Computed values

Crystal  Symmetry  Functional  Result
hexagonal Y(OH)3  P6_3/m, No. 176  r2SCAN+SOC  spin splitting ΔEVB 0.00 meV; valence-band spin-splitting coefficient α 0.00 eV Å; conduction-electron spin splitting 0.00 meV; conduction-band spin-splitting coefficient α 0.00 eV Å
Mg2AuGa8  P4/mmm, No. 123  DFT-r2SCAN  mean atomic volume 18 Å3/atom
Rh2IrAu  P4/mmm, No. 123  DFT-r2SCAN  DOS(EF) 0.84 per eV per atom
Ag5F  Cm  DFT-r2SCAN  solar energy absorption of an opaque layer 32 %; T_lum (film thickness 10 nm) 58 %; width of the energy range where the principal components of Re ε differ in sign 0.00 eV; interband ε2 averaged over 800–2500 nm 22
La2Pd8B  Amm2, No. 38  DFT-r2SCAN  single-crystal elastic constant C44 32.6 GPa; single-crystal elastic constant C55 31.7 GPa; single-crystal elastic constant C66 63.0 GPa
Li2IrCl6  R-3, No. 148  r2SCAN+rVV10  μ_Ir 0.52 μB; μ_Cl 0.05 μB
La4ZnSe3  I4/mmm, No. 139  DFT-HSE06  calculated energy gap 0.0 eV
beta-Mn2V2O7  C2/m  r2SCAN+U  single-crystal elastic constant C11 108 GPa; single-crystal elastic constant C12 79.2 GPa; single-crystal elastic constant C13 92.5 GPa; single-crystal elastic constant C22 138 GPa; single-crystal elastic constant C23 97.3 GPa; single-crystal elastic constant C33 179 GPa